Simulation summary

GFN1-xTB (tight binding) predicts that Si7C (Cm) has a DOS within ~0.4 eV of EF of 0.133 states/eV per atom. LDA gives a neutral Cu vacancy (14-fold site) in Cu3ZnAl2 (Imma) (24-atom cell, from the pure elements) (remark: doubtful: it includes the strain energy of another functional's geometry) an energy of formation of 0.56 eV.